{"compound": "cubic Laves phase NbCo2", "system": "Cr_Co, sublattice concentration 1/16", "method": "PBEsol", "near-Fermi-level density of states (DOS, window half-width ≈ 0.4 eV) [states/eV per atom]": 1.457}